Calculated properties

| crystal | space group | functional | hole effective mass (harmonic mean over directions) [m_0] |
|---|---|---|---|
| rhombohedral LuZnPO | #166 | r2SCAN+D3(BJ) | 0.357 |